Computed values

Task: estimate the HISS result for an O vacancy with added H and F near the a-SiO$_2$/a-InGaZnO$_4$ interface (model 2) (a-InGaZnO$_4$ side of interface 1, d = 3.2 Å) (remark: one site in one model; a nearby site is lower; a lower state of another sort isn't counted; a lower structure may be missing; not checked against measurements).
Answer: passivation reaction energy (negative if exothermic) exchanging atoms with H2 molecules and F2 molecules (Fermi level at mid-gap of amorphous InGaZnO4) -5.51 eV and passivation reaction energy (negative if exothermic) from HF (Fermi level at mid-gap of amorphous InGaZnO4) -2.47 eV

Task: estimate the r2SCAN result for substitutional Gd on the Zr site in ordered Hf$_{0.5}$Zr$_{0.5}$O$_2$ (space group Cmmm).
Answer: Bader charge of the Gd atom (defect charge -1) 2.22 e

Task: estimate the r²SCAN + Boltzmann transport with a constant mean free path result for cubic LuCu$_5$ (structure optimized with r2SCAN) (remark: this method missed its lab check; the bands' parts of the mean Hall coefficient nearly cancel, so unequal scattering could change even its sign).
Answer: apparent carrier density from the size of the mean Hall coefficient at 295 K 8.57 ×10²² cm⁻³ and Hall mobility at 295 K per nm of mean free path 0.549 cm²/(V s)

Task: estimate the ωB97M-V//ωB97X-D3(BJ) result for the gas-phase ion-pair formation e⁻ + MoCl3(OtBu) → MoCl2(OtBu)⁺ + Cl⁻ + e⁻ (remark: not checked against measurements).
Answer: thermochemical threshold energy at 0 K 7.51 eV

Task: estimate the DD-PBE0 on HSE06 geometries result for a Cu–vacancy defect pair ($\mathrm{Cu_{Zn}}$–$\mathrm{V_{Zn}}$) in zinc oxide ZnO (charge -1, spin 1, about Cs symmetry, nucleus: Cu with 4 O at 1.82 to 1.93 Å, part of the defect and with the most spin) (remark: transition-metal guests' couplings missed their lab check; much of the isotropic part may be the PAW potential's error; the orbital term is left out, and may be large).
Answer: isotropic ⁶³Cu hyperfine coupling a -229 MHz

Task: estimate the LAK on r²SCAN geometries result for an In atom (bonded to 5 O and 1 H; to 5 O without the defect; 1.98 Å from the defect) at interstitial H (charge -1; as H on metal; nearest metals Zn at 1.7 Å, In at 2.0 Å, Zn at 2.1 Å, Ga at 2.7 Å and Ga at 3.4 Å) in a-InGaZnO$_4$ (cooling rate 270 K/ps) (remark: such values missed their lab check, which had only other elements; a learned potential made the glass; usually not the lowest form at this charge).
Answer: quadrupole coupling C_Q of ¹¹⁵In -113 MHz

Task: estimate the r²SCAN ΔSCF on HSE06 geometries result for a C atom (bonded to 4 Si at 1.74 to 1.84 Å; 2.2 Å from the defect's centre; 1.8 Å into the 4H-SiC from the interface at the Si face (0001) of 4H-SiC) at a C dangling bond (backed by three Si, a C adatom over a second-layer C) (charge 0; spin moment 1 μB; 0.4 Å into the amorphous SiO2 from the interface at the Si face (0001) of 4H-SiC) in a stack of model 2 of the polar SiO$_2$/4H-SiC interfaces (remark: atoms' shifts narrowly missed their lab check; one small model of the interface; the mean of any spin-split line).
Answer: core-level C 1s binding-energy shift (relative to the mean line inside the 4H-SiC without the defect) -1.07 eV

Task: estimate the PBEsol result for perovskite-type CaTiO$_3$ co-doped on the Ti sublattice with 1 Y and 1 Nb per 8 formula units (lowest-energy configuration found, zero stress, space group P1, pseudocubic axes with a ≤ b ≤ c) (remark: not checked against measurements; the cell is polar, so this may be a frozen ferroelectric's response; includes local shifts around the defects).
Answer: ionic polarization from formal charges 6.4 μC/cm²

Q: What does CCSD(T)//PBE0-D3(BJ) give for the gas-phase reaction MoCl5 + NH3 → MoCl4(NH2) + HCl (remark: not checked against measurements)?
A: The reaction enthalpy at 298 K is -24.9 kJ/mol.

Q: What does rev-vdW-DF2 give for the reaction Ta(C2H5)Cl4* + H* → TaCl4* + C2H6* on Al-terminated Al3Ta(110) (remark: this method missed its lab check; a lower minimum lies just before the saddle)?
A: The activation barrier from the separately adsorbed reactants is 0.25 eV.

Q: What does RPBE + harmonic transition-state theory on rescaled r²SCAN geometries and vibrations give for $\mathrm{F_{i}}$ migration in zirconium nitride ZrN (space group Fm-3m) (F$_2$ pressure of 1 bar, dilute limit assumed, compound phases excluded) (remark: not checked against measurements)?
A: The log10 of the permeability in atoms/(m s) (100 °C) is -10.1, the log10 of the permeability in atoms/(m s) (400 °C) is 2.4 and the log10 of the permeability in atoms/(m s) (800 °C) is 8.2.

Task: estimate the r2SCAN result for interstitial F at the asymmetric 52.2° grain boundary (3 -4 0)/(2 -11 10) (Σ75) in fcc Cu (site ranked 9 of 62 from the most stable by a learned potential, 1.04 solute atoms per nm²) (remark: not checked against measurements).
Answer: segregation energy from its most stable site in bulk Cu (negative if bound) -0.99 eV

Task: estimate the RPBE//rev-vdW-DF2 result for SiHCl$_2$* dissociation to SiCl$_2$* + H* on Si-terminated IrSi(011) (cell axes ordered b < a < c) (remark: not checked against measurements).
Answer: reaction energy (each species adsorbed separately) -0.27 eV

Q: What does DD-RSH-CAM give for substitutional Zr on the Si site in alpha-quartz SiO$_2$?
A: The zero phonon line (electron capture at charge +1) is 8.84 eV, the relaxation energy (electron capture at charge +1) is 3.89 eV, the mean phonon energy (electron capture at charge +1) is 55 meV, the classical barrier to nonradiative capture (electron capture at charge +1) is 1.57 eV, the emission peak if radiative (electron capture at charge +1) is 4.94 eV and the emission width at 300 K (electron capture at charge +1) is 1.23 eV.

Task: estimate the ωB97M-V/SMD//B3LYP-D4 with no outer waters result for [VOF$_4$(H$_2$O)]⁻ + HF = [VF$_5$(OH)]⁻ + H$_2$O (aqueous) (remark: not checked against measurements, and ωB97M-V/SMD's mean absolute error on binding constants is 8.1 log units).
Answer: log10 of the equilibrium constant at 25 °C -17.1 and standard Gibbs energy of reaction at 25 °C 97.6 kJ/mol

Q: What does ωB97M-V/SMD//B3LYP-D4 give for the first transition state in the aqueous cleavage of the Si-O bond of Si(OSiH3)2F-OSiH3 (a cluster model of SiO2) by two HF (3 further explicit waters, etchant at 1 mol/L, its parts already together, associative path; at this point: Si-F forms and H transfer)?
A: The Si-O Wiberg bond order (bond to the leaving group) is 0.73, the intrinsic atomic orbital charge on the central Si is 1.95 e, the intrinsic atomic orbital charge on the leaving O is -1.00 e and the Si-F Wiberg bond order (forming bond) is 0.19.